Simulation summary

## TaHf3C4 [Pm-3m]
WC results
volume: 11.9 Å³ per atom

## BaMg2AgSi [I4mm]
hybrid DFT (HSE06) results
density of states within about 0.2 eV of the Fermi level: 0.375 states/eV per atom

## In2Al2NP3 [Pmm2], +3% uniaxial strain along [010], other dimensions held
DFT-PBEsol results
energy relative to the unstrained cell: 8.677 meV/atom
uniaxial stress, positive in tension: 4.653 GPa

## Co4NiPtGa6 [I4/mmm], at 15 GPa
DFT (r2SCAN) results
remark: without LO-TO splitting
highest zone-center phonon: 329 cm⁻¹

## CrFe2I6 [C2/m]
r²SCAN+rVV10 results
remark: without LO-TO splitting
highest zone-center phonon: 244 cm⁻¹

## SrMgLa2 [Fm-3m]
MACE-MPA-0 (machine-learned potential) results
remark: without LO-TO splitting
highest zone-center phonon: 149 cm⁻¹

## 1T-PtS2 [P-3m1], +3% biaxial strain in the (10-10) plane
HSE06+D3 results
lattice constant c: 5.326 Å
density: 7.353 g/cm³
mean distance to the nearest neighbour: 2.366 Å
shortest distance from S to its first shell of neighbours: 2.366 Å
longest distance from S to its first shell of neighbours: 2.388 Å
measured: unstrained PtS2 (CdI2 type, P-3m1): a = 3.544, c = 5.029 Å; unstrained PtS2 (P-3m1): density 7.85 g/cm³ (300 K)

## LaLuCu2O2Se2 [P4mm], -0.8% uniaxial strain along [100]
DFT (r2SCAN) results
remark: without LO-TO splitting
highest zone-center phonon: 498 cm⁻¹

## Ta5Nb3Au2 [Amm2]
hybrid DFT (HSE06) results
volume: 17.8 Å³ per atom

## GaAl2BN4 [I-4], at 3 GPa
HSE06+BSE results
refractive index at 589 nm with excitons: 2.264

## In4SbPBi2 [I-4], +3% biaxial strain in the (001) plane, other dimensions held
DFT (r2SCAN) results
mean distance to the nearest neighbour: 2.758 Å
shortest distance from Sb to its first shell of neighbours: 2.886 Å
longest distance from Sb to its first shell of neighbours: 2.886 Å

## HfSn4S10 [C2/m]
rVV10 results
volume: 23.5 Å³ per atom